Computed values

HSE06 run on ordered HoOBr0.6Cl0.4 in No. 129 (remark: 4f levels left out) finished: calculated energy gap = 5.7 eV